## In₂O₃ in the amorphous phase, O atom (neighbours In at 2.14 Å (which has 5 O), In at 2.15 Å (6 O), In at 2.21 Å (5 O), In at 2.38 Å (6 O); 2.42 Å from the defect) at an O vacancy (charge 0; the missing O was bonded to 4 In; nearest metals In at 2.0 Å, In at 2.2 Å, In at 2.5 Å, In at 2.5 Å and In at 3.4 Å)
r2SCAN with a full core hole results
remark: such values missed their lab check; a learned potential made the glass; it may ionize in a larger cell
shift of the onset of the O K-edge absorption (relative to the same atom without the defect): -0.70 eV
shift of the centroid of the O K-edge absorption (relative to the same atom without the defect): -0.16 eV